Calculated properties

Q: What does DFT-PBEsol give for Ag₃CaGa (space group I4mm, tetragonal) (at the lattice parameters of BaAg₃Ga)?
A: The mean nearest-neighbour (NN) spacing is 2.754 Å and the mean distance between the calcium site and the 18 closest atoms is 3.574 Å.

Q: What does DFT-PBEsol give for Lu2RuP (space group Amm2) (on the lattice of La2RuP)?
A: The mean nearest-neighbour (NN) spacing is 2.738 Å and the mean distance between the lutetium site and the 7 closest atoms is 3.042 Å.

Task: estimate the DFT-r2SCAN result for ε-NTa (space group P-62m, hexagonal) (+1.6% biaxial (0001) strain at constant perpendicular cell length).
Answer: mean nearest-neighbour (NN) spacing 2.104 Å, minimum distance from Ta to its nearest neighbors 2.063 Å and distance from Ta to its farthest first-shell neighbor 2.186 Å

Task: estimate the DFT-r2SCAN result for ordered K₂Si₀.₅Ge₀.₅P₂ (space group I222, orthorhombic) (under uniaxial strain of +2% in the [001] direction, other dimensions fixed).
Answer: mean nearest-neighbour (NN) spacing 2.715 Å, minimum distance from Ge to its nearest neighbors 2.350 Å and distance from Ge to its farthest first-shell neighbor 2.350 Å